r2SCAN+U+rVV10 predicts that monoclinic Cl4 Hg1 V2 (#12) has a conduction-band effective mass along b of 2.3 m₀, an electron mass 5° off the a-axis of 6.9 m₀ and an electron effective mass at 5° from the normal to the ab plane of 13 m₀.